As measured, Mg2SiO4 (forsterite, Pnma) has a Young's modulus of 201.39 GPa. As measured, Mg2SiO4 (gamma) has a shear modulus of 119 GPa. At the DFT (r2SCAN) level, Mg2SiO4 (P-3m1) shows a G of 74 GPa and a Young modulus of 186 GPa.